DFT results

| compound | symmetry | case | method | remark | result |
|---|---|---|---|---|---|
| diamond (C) | - | substitutional magnesium dopant complexed with a substitutional sulfur dopant (Mg_C–S_C), charge -2, atom: Mg with 9 C at 1.81 to 2.33 Å and 1 S at 2.18 Å, part of the defect | HSE06 ΔSCF on r2SCAN geometries | such values missed their lab check, which had only other elements; one k-point can split like atoms by about 0.3 eV; the frozen core may make Mg's shifts 10 to 20% too large | ΔEB(Mg 2p) relative to Mg_C (q = -2) 1.36 eV |
| bixbyite In2O3 | - | magnesium-for-indium substitution complexed with a zirconium-for-indium substitution (Mg_In–Zr_In), charge 0, on the In site with 6 O at 2.18 Å and the In site with 6 O at 2.13 to 2.23 Å, atom: Mg with 6 O at 2.11 to 2.23 Å, part of the defect | r2SCAN ΔSCF | such values missed their lab check, which had only other elements; the frozen core may make Mg's shifts 10 to 20% too large | ΔEB(Mg 2p) relative to Mg_In (q = -1) 0.50 eV; initial-state contribution to the Mg 2p core-level shift relative to substitutional Mg on the In site in charge state -1 0.49 eV; final-state relaxation contribution to the Mg 2p BE shift (reference: Mg on the In sublattice at charge -1) 0.01 eV |
| wurtzite GaN | P63mc | Mg on Ga's site next to Sc on Ga's site, charge -1, atom: Mg with 4 N at 2.03 Å, part of the defect | r2SCAN ΔSCF | such values missed their lab check, which had only other elements; the frozen core may make Mg's shifts 10 to 20% too large | ΔEB(Mg 2p) relative to Mg_Ga (q = -1) 0.01 eV; initial-state contribution to the Mg 2p core-level shift relative to substitutional Mg on the Ga site in charge state -1 0.04 eV; final-state relaxation contribution to the Mg 2p BE shift (reference: Mg on the Ga sublattice at charge -1) -0.03 eV |
| rutile TiO2 | P4_2/mnm | magnesium-for-titanium substitution complexed with interstitial hydrogen (Mg_Ti–H_i), charge -1, atom: Mg with 6 O at 2.02 to 2.07 Å, part of the defect | HSE06 ΔSCF on r2SCAN geometries | such values missed their lab check, which had only other elements; the frozen core may make Mg's shifts 10 to 20% too large | ΔEB(Mg 2p) relative to Mg_Ti (q = -2) 0.06 eV |
| ordered Hf0.5Zr0.5O2 | Pc | carbon-for-oxygen substitution complexed with a magnesium-for-hafnium substitution (C_O–Mg_Hf), polar orthorhombic phase, Hf and Zr in alternate (001) planes, charge -2, on the O site with 2 Hf at 2.04 to 2.14 Å and 1 Zr at 2.17 Å, atom: Mg with 6 O at 1.98 to 2.40 Å and 1 C at 2.21 Å, part of the defect | HSE06 ΔSCF on r2SCAN geometries | such values missed their lab check, which had only other elements; the frozen core may make Mg's shifts 10 to 20% too large | ΔEB(Mg 2p) relative to Mg_Hf (q = -2) -0.41 eV |